r2SCAN+rVV10 gives Au2(SeO3)2(SeO4) (Cmc21) a constant-volume specific heat capacity at 298 K of 0.348 J/(g K).
r²SCAN predicts that AlSbO4 (Cmmm) has a constant-volume specific heat capacity at 298 K of 0.476 J/(g K).
r²SCAN gives CaGa4O7 (Pmn21) a constant-volume specific heat capacity at 298 K of 0.519 J/(g K).
r2SCAN+rVV10 predicts that BiScS3 (P2_1/m) has a constant-volume specific heat capacity at 298 K of 0.328 J/(g K).
r2SCAN+rVV10 predicts that AgAlTeSe (Cc) has a constant-volume specific heat capacity at 298 K of 0.273 J/(g K).
r²SCAN predicts that Cd4OS3 (Pmn2_1) has a constant-volume specific heat capacity at 298 K of 0.323 J/(g K).
r2SCAN+rVV10 predicts that BaSb2F12 (P-1) has a constant-volume specific heat capacity at 298 K of 0.500 J/(g K).
r2SCAN+U predicts that Ba2YCr3O7 (Pmmm) has a constant-volume specific heat capacity at 298 K of 0.421 J/(g K).
r²SCAN gives CaAlSiH (P3m1) a constant-volume specific heat capacity at 298 K of 0.752 J/(g K).
r²SCAN gives NASICON-type KHf2(PO4)3 a constant-volume specific heat capacity at 298 K of 0.441 J/(g K).
r2SCAN+rVV10 predicts that Pd(AsF6)2 (P-1) has a constant-volume specific heat capacity at 298 K of 0.596 J/(g K).
r²SCAN predicts that scheelite-type PrAsO4 has a constant-volume specific heat capacity at 298 K of 0.395 J/(g K).
r2SCAN+rVV10 gives HoAgTe2 (P-42_1m) a constant-volume specific heat capacity at 298 K of 0.185 J/(g K).
r²SCAN gives stannite Cu2CdGeS4 a constant-volume specific heat capacity at 298 K of 0.412 J/(g K).
r2SCAN+U gives MgCrBO4 (Pnma) a constant-volume specific heat capacity at 298 K of 0.713 J/(g K).
r2SCAN+rVV10 gives CHKN4O (P2_1/c) a constant-volume specific heat capacity at 298 K of 0.816 J/(g K).